{"formula": "ZrCaN2", "sg": "No. 129", "xc": "PET-OMat-S (machine-learned potential)", "Hill shear modulus [GPa]": 26.06, "modulus of elasticity (Hill average) [GPa]": 72.54, "Poisson's ratio (Hill)": 0.392}
{"formula": "Sn3ReS2Se6", "sg": "No. 156", "xc": "r2SCAN+rVV10", "crystallographic density Dx [g/cm3]": 6.149, "mean nearest-neighbour (NN) spacing [Å]": 2.612, "cell parameter a [Å]": 3.738, "c-axis length [Å]": 24.11, "average Re-site bond length (6 nearest neighbors) [Å]": 2.489}